When SnZnS$_{2}$ (R3m, No. 160) (lattice parameters set to SnZnSe$_{2}$ values) is calculated with HSE06@PBE, the computed energy gap is 1.60 eV.
When ordered Sn$_{0.25}$Si$_{0.75}$S$_{2}$ (C2, No. 5) (shear strain of +1.8% between the [010] and [001] directions) is calculated with PW91, the computed energy gap is 2.22 eV.
When TiSnS$_{4}$ (P3m1, No. 156) is calculated with PBE+D3(BJ), the computed energy gap is 0.38 eV.
When yttrium metaborate (Ibam, No. 72) (biaxially strained by -2.4% in the (100) plane) is calculated with HSE06@PBE, the computed energy gap is 7.13 eV.